r2SCAN+rVV10 gives SrGe2As2 [P42mc] a band gap pressure coefficient of -22.3 meV/GPa, a computed band gap volume deformation potential of 1.19 eV, a computed hydrostatic deformation potential of the lowest direct gap (dE/d ln V) of 3.34 eV and a bulk modulus (K) of 53.3 GPa.
r2SCAN+U predicts that CoBa2O4 [P21/c] has a band gap pressure coefficient of -17.4 meV/GPa, a computed band gap volume deformation potential of 1.07 eV, a computed hydrostatic deformation potential of the lowest direct gap (dE/d ln V) of 1.07 eV, a d(log moment)/d(log volume) of 0.05 and a bulk modulus (K) of 61.6 GPa.
r2SCAN+U gives orthorhombic langbeinite-type K2Co2S3O12 a band gap pressure coefficient of -18.3 meV/GPa, a computed band gap volume deformation potential of 1.12 eV, a computed hydrostatic deformation potential of the lowest direct gap (dE/d ln V) of 1.12 eV, a d(log moment)/d(log volume) of 0.00 and a bulk modulus (K) of 61.4 GPa.
r2SCAN+rVV10 gives C10H6Br6HgN2 [C2/m] a band gap pressure coefficient of -64.5 meV/GPa, a computed band gap volume deformation potential of 0.90 eV, a computed hydrostatic deformation potential of the lowest direct gap (dE/d ln V) of -0.35 eV and a bulk modulus (K) of 14.0 GPa.
r²SCAN gives beta-ZnPrPO (remark: 4f levels left out) a band gap pressure coefficient of 19.2 meV/GPa, a computed band gap volume deformation potential of -1.97 eV, a computed hydrostatic deformation potential of the lowest direct gap (dE/d ln V) of -1.97 eV and a bulk modulus (K) of 103 GPa.
r2SCAN+rVV10 gives BaAgInTe3 [P21/m] a band gap pressure coefficient of 49.5 meV/GPa, a computed band gap volume deformation potential of -1.57 eV, a computed hydrostatic deformation potential of the lowest direct gap (dE/d ln V) of -1.57 eV and a bulk modulus (K) of 31.8 GPa.
r²SCAN predicts that AgGaSeS [Cc] has a band gap pressure coefficient of 55.4 meV/GPa, a computed band gap volume deformation potential of -3.34 eV, a computed hydrostatic deformation potential of the lowest direct gap (dE/d ln V) of -3.34 eV and a bulk modulus (K) of 60.2 GPa.
r²SCAN gives SrLi4N2 [I41/amd] a band gap pressure coefficient of 51.6 meV/GPa, a computed band gap volume deformation potential of -2.93 eV, a computed hydrostatic deformation potential of the lowest direct gap (dE/d ln V) of -3.13 eV and a bulk modulus (K) of 56.9 GPa.
r²SCAN gives SrBi2Mo4O16 [C2/c] a band gap pressure coefficient of -88.4 meV/GPa, a computed band gap volume deformation potential of 4.12 eV, a computed hydrostatic deformation potential of the lowest direct gap (dE/d ln V) of 4.17 eV and a bulk modulus (K) of 46.6 GPa.
r²SCAN predicts that KSrBe2B2O6F [P63/m] has a band gap pressure coefficient of 44.6 meV/GPa, a computed band gap volume deformation potential of -4.42 eV, a computed hydrostatic deformation potential of the lowest direct gap (dE/d ln V) of -4.14 eV and a bulk modulus (K) of 99.0 GPa.
r2SCAN+U gives BaMgCrF7 [P21/c] a band gap pressure coefficient of 10.7 meV/GPa, a computed band gap volume deformation potential of -0.68 eV, a computed hydrostatic deformation potential of the lowest direct gap (dE/d ln V) of -0.63 eV, a d(log moment)/d(log volume) of 0.02 and a bulk modulus (K) of 63.9 GPa.
r²SCAN gives V3BiBa2O11 [P21/c] a band gap pressure coefficient of 2.9 meV/GPa, a computed band gap volume deformation potential of -0.18 eV, a computed hydrostatic deformation potential of the lowest direct gap (dE/d ln V) of -0.38 eV and a bulk modulus (K) of 60.9 GPa.
r2SCAN+rVV10 gives NaI·2H2O [P-1] a band gap pressure coefficient of 164 meV/GPa, a computed band gap volume deformation potential of -2.79 eV, a computed hydrostatic deformation potential of the lowest direct gap (dE/d ln V) of -2.54 eV and a bulk modulus (K) of 17.0 GPa.
r²SCAN predicts that CrKCs2H6 [Fm-3m] has a band gap pressure coefficient of 71.1 meV/GPa, a computed band gap volume deformation potential of -1.59 eV, a computed hydrostatic deformation potential of the lowest direct gap (dE/d ln V) of -1.71 eV, a d(log moment)/d(log volume) of 0.11 and a bulk modulus (K) of 22.4 GPa.
r²SCAN gives CuBa2F6 [Cmce] a band gap pressure coefficient of -73.7 meV/GPa, a computed band gap volume deformation potential of 4.46 eV, a computed hydrostatic deformation potential of the lowest direct gap (dE/d ln V) of 4.43 eV, a d(log moment)/d(log volume) of 0.09 and a bulk modulus (K) of 60.5 GPa.
r²SCAN predicts that YBa2O3F [P4/nmm] has a band gap pressure coefficient of -5.8 meV/GPa, a computed band gap volume deformation potential of 0.49 eV, a computed hydrostatic deformation potential of the lowest direct gap (dE/d ln V) of 0.51 eV and a bulk modulus (K) of 84.3 GPa.
r²SCAN gives Ru3PtY2Ba6O18 [P3m1] a band gap pressure coefficient of 8.9 meV/GPa, a computed band gap volume deformation potential of -1.11 eV, a d(log moment)/d(log volume) of 0.14 and a bulk modulus (K) of 125 GPa.
r²SCAN predicts that Y2O2Se (yttrium oxyselenide) [P-3m1] has a band gap pressure coefficient of 14.6 meV/GPa, a computed band gap volume deformation potential of -1.72 eV, a computed hydrostatic deformation potential of the lowest direct gap (dE/d ln V) of -2.83 eV and a bulk modulus (K) of 118 GPa.
r2SCAN+rVV10 gives Sr2CaP2 [Ibam] a band gap pressure coefficient of -59.6 meV/GPa, a computed band gap volume deformation potential of 2.44 eV, a computed hydrostatic deformation potential of the lowest direct gap (dE/d ln V) of 2.44 eV and a bulk modulus (K) of 40.9 GPa.
r²SCAN gives Ga2SrP2 [P2/m] a band gap pressure coefficient of -26.0 meV/GPa, a computed band gap volume deformation potential of 1.67 eV and a bulk modulus (K) of 64.2 GPa.
r2SCAN+rVV10 predicts that KMgAs [P4/nmm] has a band gap pressure coefficient of 144 meV/GPa, a computed band gap volume deformation potential of -4.57 eV, a computed hydrostatic deformation potential of the lowest direct gap (dE/d ln V) of -4.86 eV and a bulk modulus (K) of 31.7 GPa.
r²SCAN predicts that IrAgS2 [R-3m] has a band gap pressure coefficient of 6.8 meV/GPa, a computed band gap volume deformation potential of -0.73 eV, a computed hydrostatic deformation potential of the lowest direct gap (dE/d ln V) of -0.07 eV and a bulk modulus (K) of 106 GPa.
r2SCAN+U gives Fe3B7O13F [R3c] a band gap pressure coefficient of -4.5 meV/GPa, a computed band gap volume deformation potential of 0.65 eV, a computed hydrostatic deformation potential of the lowest direct gap (dE/d ln V) of 0.65 eV, a d(log moment)/d(log volume) of 0.02 and a bulk modulus (K) of 147 GPa.
r2SCAN+rVV10 gives C5H3N2S2 [P21] a band gap pressure coefficient of -164 meV/GPa, a computed band gap volume deformation potential of 2.31 eV, a computed hydrostatic deformation potential of the lowest direct gap (dE/d ln V) of 2.02 eV, a d(log moment)/d(log volume) of 2.30 and a bulk modulus (K) of 14.1 GPa.